Calculated properties

[DFT (PBE)] MgZnSe2 (R-3m), -2% uniaxial strain along [0001]: E_strained − E_unstrained = 2.738 meV per atom, uniaxial stress σ (positive in tension) = -2.121 GPa
[DFT (PBEsol)] ordered SrHf0.5Ti0.5O3 (Amm2, No. 38), -2.4% biaxial strain in the (001) plane, other dimensions held (remark: doubtful): electron effective mass m* = 1.46 m_e
[DFT (PBE)] dibismuth tritelluride, 2D sheet, -1% biaxial strain in its plane: computed minimum direct energy gap = 1.277 eV
[DFT (PBEsol)] RuCoAl (I4mm, No. 107): net magnetization = 0.70 μ_B/atom